DFT results

[rev-vdW-DF2] α-cristobalite SiO2(101) with 4.9 single silanols per nm², band of the Si-O stretch of OH bonded to Hf and Si (mixed with the torsion of OH bonded to Si; 2 modes per cell) at the reacting site before the step Hf-O-H* + HfCl4 → Hf-O-HfCl3* + HCl (earlier: HfCl4 binds at O-H and loses Cl as HCl, then H2O replaces the grafted group's Cl with OH, releasing HCl (three times)), 1.6 nm² cell (remark: such values missed their lab check in r2SCAN+rVV10): intensity-weighted average harmonic wavenumber = 821 1/cm